monoclinic hafnium dioxide, hydrogen interstitial defect next to a hydrogen interstitial defect (H<sub>i</sub>–H<sub>i</sub>), net spin 1 μB at charge +1 and 0 μB at charge 0, in a metastable form at charge +1 by hybrid DFT (HSE06) (remark: one charge is never the lowest (negative U); one vibration describes it poorly; from an extrapolated curve; such values missed their lab check) → Huang Rhys factor (charge +1, from the geometry of charge 0) 23
alpha-Al2O3 (R-3c), interstitial Ru, net spin 2 μB at charge 0 and 1 μB at charge -1 by DD-r2SCAN (remark: the spin is unsure; a lower electronic state was found; one charge is never the lowest (negative U); one vibration describes it poorly; such values missed their lab check) → Huang Rhys factor (charge 0, from the geometry of charge -1) 86, effective phonon energy (charge 0, along the 0/-1 configuration coordinate) 27 meV, effective phonon energy (charge -1, along the 0/-1 configuration coordinate) 29 meV, emission width at 0 K (hole capture at charge -1) 0.56 eV
diamond cubic Si (Fd-3m), interstitial Au, net spin 1 μB at charge 0 and 0 μB at charge -1, in a metastable form at charge 0 by hybrid DFT (HSE06) (remark: one charge is never the lowest (negative U); one vibration describes it poorly; such values missed their lab check) → Huang Rhys factor (charge 0, from the geometry of charge -1) 43, effective phonon energy (charge 0, along the 0/-1 configuration coordinate) 9 meV, effective phonon energy (charge -1, along the 0/-1 configuration coordinate) 11 meV
sinoite (disilicon dinitride oxide), silicon monovacancy (V<sub>Si</sub>), net spin 0 μB at charge -2 and 1 μB at charge -3, in a metastable form at charge -3 by HISS (remark: a lower electronic state was found; one vibration describes it poorly; such values missed their lab check) → Huang Rhys factor (charge -2, from the geometry of charge -3) 37, effective phonon energy (charge -2, along the -2/-3 configuration coordinate) 81 meV, Huang Rhys factor (charge -3, from the geometry of charge -2) 110, effective phonon energy (charge -3, along the -2/-3 configuration coordinate) 32 meV
alpha-quartz silicon dioxide, sulfur substitutional on oxygen (S<sub>O</sub>), net spin 0 μB at charge +2 and 1 μB at charge +1 by DD-r2SCAN (remark: it has rearranged away from the named sites; the same atoms are lower as another defect; a lower electronic state was found; one vibration describes it poorly; such values missed their lab check) → Huang Rhys factor (charge +2, from the geometry of charge +1) 60, effective phonon energy (charge +2, along the +2/+1 configuration coordinate) 40 meV, Huang Rhys factor (charge +1, from the geometry of charge +2) 220, effective phonon energy (charge +1, along the +2/+1 configuration coordinate) 17 meV, emission width at 0 K (electron capture at charge +2) 0.79 eV
gallium(III) nitride, scandium substitutional on gallium next to a nitrogen monovacancy (Sc<sub>Ga</sub>–V<sub>N</sub>), net spin 0 μB at charge +3 and 1 μB at charge +2, in a metastable form at charge +2 by DD-r2SCAN (remark: the pair isn't bound at some charges; one vibration describes it poorly; such values missed their lab check) → Huang Rhys factor (charge +3, from the geometry of charge +2) 33, effective phonon energy (charge +3, along the +3/+2 configuration coordinate) 27 meV, Huang Rhys factor (charge +2, from the geometry of charge +3) 44, effective phonon energy (charge +2, along the +3/+2 configuration coordinate) 22 meV, emission width at 0 K (electron capture at charge +3) 0.34 eV
m-zirconium oxide, zirconium monovacancy (V<sub>Zr</sub>), net spin 0 μB at charge -2 and 1 μB at charge -3, in a metastable form at charge -3 by DFT (r2SCAN) (remark: one charge is never the lowest (negative U); one vibration describes it poorly; from an extrapolated curve; such values missed their lab check) → Huang Rhys factor (charge -2, from the geometry of charge -3) 36, Huang Rhys factor (charge -3, from the geometry of charge -2) 110
β-silicon nitride (P6<sub>3</sub>/m), hydrogen interstitial defect (H<sub>i</sub>), net spin 0 μB at charge +1 and 1 μB at charge 0, in a metastable form at charge +1 by hybrid DFT (HSE06) (remark: a lower electronic state was found; one charge is never the lowest (negative U); one vibration describes it poorly; such values missed their lab check) → Huang Rhys factor (charge +1, from the geometry of charge 0) 14, effective phonon energy (charge +1, along the +1/0 configuration coordinate) 344 meV, effective phonon energy (charge 0, along the +1/0 configuration coordinate) 66 meV